LAK run on Sr2SO (P4/mmm, No. 123) (remark: doubtful: it includes the strain energy of another functional's geometry) finished: excess enthalpy over a mechanical mixture of Fm-3m SrO and Fm-3m SrS = 251.4 meV/atom